BiSb3Se4Te2, V_Se^{0} center (site 3 of 4) in a sheet, 20-atom host supercell | rev-vdW-DF2 | ionization energy: 5.23 eV
titanium(IV) oxide, (100) surface slab, roughly 12 Å in thickness, outermost O sites occupied by Se | PW91 | ionization energy: 6.46 eV